At the ωB97M-V//ωB97X-D3(BJ) level, the gas-phase dissociative ionization e⁻ + GaMe2(NEtMe) → GaMe2⁺ + NEtMe + 2 e⁻ (remark: not checked against measurements) shows a thermochemical threshold energy at 0 K of 9.25 eV.
At the CCSD(T)//ωB97X-D3(BJ) level, dissociative electron ionisation of isolated MoCl(CO)3 (products: MoCl(CO)2, CO⁺, 2 e⁻) (remark: not checked against measurements; a ground state's spin is unsure) shows a thermochemical threshold energy at 0 K of 15.85 eV.
According to r2SCAN-D4//ωB97X-D3(BJ), the gas-phase dissociative electron attachment e⁻ + ZnH(OSiMe3) → Zn(OSiMe3) + H⁻ (remark: not checked against measurements) has a thermochemical threshold energy at 0 K of 2.75 eV.
According to r2SCAN-D4//ωB97X-D3(BJ), the gas-phase dissociative electron attachment e⁻ + BF3(py) → BF2(py) + F⁻ (py: pyridine) (remark: not checked against measurements) has a thermochemical threshold energy at 0 K of 2.35 eV.
At the B2GP-PLYP-D3(BJ)//ωB97X-D3(BJ) level, the gas-phase dissociative electron attachment e⁻ + Ta(NMe2)2 → Ta(NMe2)⁻ + NMe2 (remark: not checked against measurements) shows a thermochemical threshold energy at 0 K of 4.00 eV.
At the PBE0-D3(BJ)//ωB97X-D3(BJ) level, dissociative ionization of gaseous IrO2(OH)2 into IrO(OH)2 + O⁺ + 2 e⁻ by electron impact (remark: not checked against measurements) shows a thermochemical threshold energy at 0 K of 16.97 eV.
According to CCSD(T)//ωB97X-D3(BJ), the production of CF3⁻ plus GeH2 by dissociative attachment of a free electron to vapor-phase GeH2(CF3) (remark: not checked against measurements) has a thermochemical threshold energy at 0 K of 0.33 eV.
According to PBE0-D3(BJ)//ωB97X-D3(BJ), the gas-phase ion-pair formation e⁻ + AsCl2(NHtBu) → AsCl(NHtBu)⁺ + Cl⁻ + e⁻ (remark: not checked against measurements) has a thermochemical threshold energy at 0 K of 6.57 eV.
At the B2GP-PLYP-D3(BJ)//ωB97X-D3(BJ) level, dissociative electron attachment to gas-phase PbCl3 yielding PbCl2⁻ + Cl (remark: not checked against measurements) shows a thermochemical threshold energy at 0 K of -0.76 eV.
At the PBE0-D3(BJ)//ωB97X-D3(BJ) level, the reaction Y(SH)(g) + e⁻ → Y⁺(g) + SH⁻(g) + e⁻ (remark: not checked against measurements; a ground state's spin is unsure) shows a thermochemical threshold energy at 0 K of 7.86 eV.
According to B2GP-PLYP-D3(BJ)//ωB97X-D3(BJ), the gas-phase dissociative ionization e⁻ + GaMeCl → GaMe + Cl⁺ + 2 e⁻ (remark: not checked against measurements) has a thermochemical threshold energy at 0 K of 15.81 eV.
According to ωB97M-V//ωB97X-D3(BJ), the gas-phase dissociative ionization e⁻ + ZnEtBr → ZnBr⁺ + C2H5 + 2 e⁻ (remark: not checked against measurements) has a thermochemical threshold energy at 0 K of 11.54 eV.
According to CCSD(T)//ωB97X-D3(BJ), the gas-phase ion-pair formation e⁻ + SnF(OH)3 → SnF(OH)2⁺ + OH⁻ + e⁻ (remark: not checked against measurements) has a thermochemical threshold energy at 0 K of 10.71 eV.
According to PBE0-D3(BJ)//ωB97X-D3(BJ), the gas-phase dissociative ionization e⁻ + HfCl3(NHMe) → HfCl2(NHMe) + Cl⁺ + 2 e⁻ (remark: not checked against measurements) has a thermochemical threshold energy at 0 K of 18.21 eV.
At the r2SCAN-D4//ωB97X-D3(BJ) level, the gas-phase dissociative ionization e⁻ + AlH3(py) → AlH3⁺ + pyridine + 2 e⁻ (py: pyridine) (remark: not checked against measurements) shows a thermochemical threshold energy at 0 K of 11.49 eV.
At the CCSD(T)//ωB97X-D3(BJ) level, the gas-phase ion-pair formation e⁻ + PH2(SiMe3) → PH(SiMe3)⁺ (rearranged) + H⁻ + e⁻ (remark: not checked against measurements) shows a thermochemical threshold energy at 0 K of 10.00 eV.
At the r2SCAN-D4//ωB97X-D3(BJ) level, electron-impact ion-pair formation from gas-phase ZrF2(OH) giving ZrF(OH)⁺ and F⁻ (remark: not checked against measurements) shows a thermochemical threshold energy at 0 K of 10.28 eV.
At the CCSD(T)//ωB97X-D3(BJ) level, the gas-phase dissociative electron attachment e⁻ + AcOMe → OAc⁻ + CH3 (parent molecule: methyl acetate) (remark: not checked against measurements) shows a thermochemical threshold energy at 0 K of 0.48 eV.
According to PBE0-D3(BJ)//ωB97X-D3(BJ), the gas-phase dissociative electron attachment e⁻ + Si(vinyl)Cl2 → SiCl2⁻ + C2H3 (remark: not checked against measurements) has a thermochemical threshold energy at 0 K of 1.20 eV.
According to B2GP-PLYP-D3(BJ)//ωB97X-D3(BJ), the gas-phase dissociative ionization e⁻ + SiMe2(SH) → SiMe2 + SH⁺ + 2 e⁻ (remark: not checked against measurements) has a thermochemical threshold energy at 0 K of 13.18 eV.
At the r2SCAN-D4//ωB97X-D3(BJ) level, dissociative ionization of gaseous SnFBr3 into SnFBr2 + Br⁺ + 2 e⁻ by electron impact (remark: not checked against measurements) shows a thermochemical threshold energy at 0 K of 14.75 eV.
At the B2GP-PLYP-D3(BJ)//ωB97X-D3(BJ) level, the gas-phase dissociative electron attachment e⁻ + CFClI2 → CFI2⁻ + Cl (remark: not checked against measurements) shows a thermochemical threshold energy at 0 K of 0.64 eV.
According to PBE0-D3(BJ)//ωB97X-D3(BJ), the gas-phase ion-pair formation e⁻ + SiF(OMe) → Si(OMe)⁺ + F⁻ + e⁻ (remark: not checked against measurements) has a thermochemical threshold energy at 0 K of 9.43 eV.
At the ωB97M-V//ωB97X-D3(BJ) level, the gas-phase dissociative ionization e⁻ + Fe(O2CH)2 → Fe(O2CH) + O2CH⁺ (rearranged) + 2 e⁻ (remark: not checked against measurements; a ground state's spin is unsure) shows a thermochemical threshold energy at 0 K of 12.57 eV.